monoclinic Se₂Te (space group C2), uniaxial [010] strain of +0.8%; optB86b-vdW (remark: doubtful: it relaxed to a cell whose proportions differ from the given one's by over 8%); energy relative to the unstrained cell 0.116 meV/atom; uniaxial stress, positive in tension 0.221 GPa
tetragonal Mg₂SSe (space group P4̄m2), (100) biaxial strain, ε = +1.5%; PET-MAD-S 1.6 (machine-learned potential); energy relative to the unstrained cell 3.079 meV/atom; mean in-plane stress, positive in tension 1.350 GPa
orthorhombic GaSiTi (space group Cmcm), (001) biaxial strain, ε = +1.2%; SevenNet-0 (machine-learned potential); energy relative to the unstrained cell 1.546 meV/atom; mean in-plane stress, positive in tension 1.347 GPa
LaLuO3 (space group Pnma), -2% uniaxial strain along [100]; PBEsol; energy relative to the unstrained cell 3.503 meV/atom; uniaxial stress, positive in tension -3.870 GPa
tetragonal rutile tin dioxide, under biaxial strain of -3.6% in the (100) plane, other dimensions fixed; rigid-ion Morse (force field); energy relative to the unstrained cell 51.91 meV/atom; mean in-plane stress, positive in tension -20.75 GPa
Pt8NiPd (space group P4/m), -0.8% biaxial strain in the (001) plane; HSEsol (remark: doubtful); energy relative to the unstrained cell 1.864 meV/atom; mean in-plane stress, positive in tension -2.469 GPa
orthorhombic AlAs₃Ga₃P (space group Pmm2), (001) biaxial strain, ε = +0.5%; r2SCAN; energy relative to the unstrained cell 0.443 meV/atom; mean in-plane stress, positive in tension 0.636 GPa
BaNiF6 (space group R-3m), +1% uniaxial strain along [1-100]; SevenNet-0+D3(BJ) (machine-learned potential); energy relative to the unstrained cell 0.199 meV/atom; uniaxial stress, positive in tension 0.464 GPa
trigonal lanthanum yttrium oxide (space group P3m1), under biaxial strain of -2.25% in the (0001) plane, other dimensions fixed; r2SCAN; energy relative to the unstrained cell 19.09 meV/atom; mean in-plane stress, positive in tension -9.190 GPa
1T-hafnium disulfide (space group P3̄m1), under biaxial strain of +1.5% in the (0001) plane, other dimensions fixed; r²SCAN+rVV10; energy relative to the unstrained cell 5.355 meV/atom; mean in-plane stress, positive in tension 2.607 GPa
monoclinic Al₂INaS₃ (space group Cm), (001) biaxial strain, ε = -1.5%; PBEsol; energy relative to the unstrained cell 2.423 meV/atom; mean in-plane stress, positive in tension -1.012 GPa
orthorhombic AlIn₄P₄Sb (space group Imm2), uniaxial [010] strain of -0.75%; GFN1-xTB (tight binding); energy relative to the unstrained cell 0.282 meV/atom; uniaxial stress, positive in tension -0.468 GPa
tetragonal In₂PbRb₂Sn (space group P4mm), +3.6% shear, axes [001] and [110]; OFR2; energy relative to the unstrained cell 1.151 meV/atom; shear stress 0.272 GPa
rhombohedral GaIn₄P₂Sb₃ (space group R3m), (0001) biaxial strain, ε = -2%; PBEsol; energy relative to the unstrained cell 8.174 meV/atom; mean in-plane stress, positive in tension -2.278 GPa
Ge2STe3 (space group Cm), +1.6% biaxial strain in the (001) plane; r²SCAN+D3(BJ) (remark: doubtful: a label or description may not fit the structure that was computed); energy relative to the unstrained cell 2.441 meV/atom; mean in-plane stress, positive in tension 0.750 GPa
monoclinic BiSc₃SeTe₅ (space group Cm), under biaxial strain of +2% in the (100) plane, other dimensions fixed; r²SCAN+rVV10; energy relative to the unstrained cell 7.082 meV/atom; mean in-plane stress, positive in tension 1.793 GPa
tetragonal AlBN₂ (space group P4̄m2), (110) biaxial strain, ε = +0.75%; r2SCAN; energy relative to the unstrained cell 1.250 meV/atom; mean in-plane stress, positive in tension 3.572 GPa
Ga2AlP2As (space group Imm2), +2% biaxial strain in the (010) plane; r2SCAN; energy relative to the unstrained cell 9.194 meV/atom; mean in-plane stress, positive in tension 3.491 GPa
orthorhombic AlAsInSb (space group Pmm2), under biaxial strain of -3.6% in the (100) plane, other dimensions fixed; PET-MAD-S 1.6 (machine-learned potential); energy relative to the unstrained cell 32.47 meV/atom; mean in-plane stress, positive in tension -5.382 GPa
antifluorite potassium sulphide, uniaxial [111] strain of +2%; PET-OMAD-S (machine-learned potential); energy relative to the unstrained cell 0.981 meV/atom; uniaxial stress, positive in tension 0.477 GPa
trigonal Ga₃In₃P₄Sb₂ (space group P3m1), +3% shear, axes [112̄0] and [11̄00]; PBEsol; energy relative to the unstrained cell 2.525 meV/atom; shear stress 1.057 GPa
orthorhombic AlKSeTe (space group I2₁2₁2₁), uniaxial [010] strain of +1.2%; LDA; energy relative to the unstrained cell 0.589 meV/atom; uniaxial stress, positive in tension 0.517 GPa
rock-salt zinc oxide (space group Fm3̄m), under biaxial strain of +1.5% in the (110) plane, other dimensions fixed; PBEsol; energy relative to the unstrained cell 4.206 meV/atom; mean in-plane stress, positive in tension 5.978 GPa
tetragonal SSeZn₂ (space group I4̄2d), under biaxial strain of +1% in the (110) plane, other dimensions fixed; r²SCAN-L; energy relative to the unstrained cell 2.153 meV/atom; mean in-plane stress, positive in tension 1.734 GPa